## a-InGaZnO4 (cooling rate 270 K/ps), In atom (neighbours O at 2.09, 2.12, 2.14, 2.25, 2.31 and 2.40 Å; nearest metal Zn at 2.99 Å; 2.75 Å from the defect) at interstitial H (charge 0; as H on metal; nearest metals Zn at 1.7 Å, Zn at 1.9 Å, In at 2.7 Å, Ga at 2.9 Å and Ga at 3.1 Å)
HSE06 on r2SCAN geometries results
remark: a learned potential made the glass; the structure isn't a minimum in HSE06; this method's Ga and In couplings were 30 to 70% too small in two measured radicals; the isotropic part lacks core polarization; this form is never the stable one in HSE06
¹¹⁵In isotropic hyperfine coupling constant: -59.9 MHz
¹¹⁵In hyperfine coupling tensor principal component (smallest in magnitude): -58.2 MHz
second-strongest principal hyperfine coupling to the indium-115 nucleus: -60.3 MHz
principal hyperfine parameter Aii of ¹¹⁵In (largest in magnitude): -61.1 MHz